Simulation summary

MgCd4S3Te2 [I-4m2], neutral S vacancy (site 1 of 2), 30-atom cell by PBE0+SOC -> calculated largest spacing between adjacent energy levels near the Fermi level 2.377 eV, calculated energy of the lowest unoccupied state relative to the highest occupied state 2.377 eV
KLuO2 [R-3m], (11-20) surface, 5.0 Å film by MACE-MPA-0 (machine-learned potential) -> γ_surf 1.19 J/m^2